First-principles data

Ag2CuP2O7 [No. 15] by HSE06 hybrid DFT → calculated band gap 3.29 eV
CuMoF6 (copper molybdenum fluoride) [No. 139] by HSE06 hybrid DFT → calculated band gap 2.12 eV
Fe2OF3 [No. 63] by r2SCAN+U → calculated band gap 0.65 eV
Li3PuCl7 (lithium plutonium chloride) [No. 8] by HSE06 hybrid DFT → calculated band gap 2.23 eV
Li2GeWO6 [No. 146] by HSE06 hybrid DFT → calculated band gap 4.33 eV
SmErS2Br2 [No. 25] by HSE06 hybrid DFT (remark: 4f levels left out) → calculated band gap 3.69 eV
CsKPaF6 (cesium potassium protactinium fluoride) [No. 163] by HSE06 hybrid DFT → calculated band gap 2.99 eV
Sr4FeIrO8 [Cmmm] by HSE06 hybrid DFT → calculated band gap 0.71 eV
ordered Cs1.5Rb0.5AgP [No. 6] by HSE06 hybrid DFT → calculated band gap 1.59 eV
CaAu4As2 (calcium gold arsenide) [No. 166] by HSE06 hybrid DFT → calculated band gap 0.00 eV
ordered WSe1.5S0.5 [No. 187] by GW (G0W0 from r2SCAN) → calculated band gap 0.97 eV
K2NaScAs2 (potassium sodium scandium arsenide) [No. 72] by r2SCAN+rVV10 → calculated band gap 1.55 eV
Y6BiSb2As3 [No. 12] by HSE06 hybrid DFT → calculated band gap 0.00 eV
perovskite-type RbNbO3 [No. 38] by HSE06 hybrid DFT → calculated band gap 3.76 eV
NbS2Br2 [No. 12] by HSE06 hybrid DFT → calculated band gap 2.34 eV
Y-Ni-Cu compound Y4NiCu3 [No. 25] by r2SCAN meta-GGA → calculated band gap 0.00 eV
RbGe3As3 [No. 62] by HSE06 hybrid DFT → calculated band gap 1.23 eV
C14 ReBe2 by r2SCAN meta-GGA → calculated band gap 0.00 eV
Li4MnSc3S8 [R-3m] by HSE06 hybrid DFT → calculated band gap 0.00 eV
Ca3AlN3 (calcium aluminum nitride) [No. 63] by HSE06 hybrid DFT → calculated band gap 1.06 eV
Cu10MgO2(PO4)6 [P-1] by HSE06 hybrid DFT → calculated band gap 3.68 eV
C4H12Cl4FeP [No. 186] by r2SCAN+rVV10 → calculated band gap 2.34 eV
Ho2CdGe2 (holmium cadmium germanide) [No. 127] by HSE06 hybrid DFT (remark: 4f levels left out) → calculated band gap 0.00 eV
CsRh(HF2)F4 [No. 2] by HSE06 hybrid DFT → calculated band gap 2.60 eV
Ba-Mg-Pt compound Ba2MgPt2 [No. 72] by r2SCAN meta-GGA → calculated band gap 0.00 eV
ordered SrTe0.75Se0.25 [No. 13] by HSE06 hybrid DFT → calculated band gap 2.50 eV
CH3ON5 [No. 9] by HSE06 hybrid DFT → calculated band gap 4.50 eV
Ba2CeFe2O6 (barium cerium iron oxide) [No. 166] by HSE06 hybrid DFT → calculated band gap 2.48 eV
Gd2Cu(SO4)2(TeO3)2 [No. 2] by r2SCAN meta-GGA → calculated band gap 1.72 eV
Co2PtSe6 (cobalt platinum selenide) [No. 12] by HSE06 hybrid DFT → calculated band gap 0.00 eV
C10H18N2S2 [No. 15] by HSE06 hybrid DFT → calculated band gap 2.67 eV
KFeRhCl6 (potassium iron rhodium chloride) [No. 149] by HSE06 hybrid DFT → calculated band gap 2.61 eV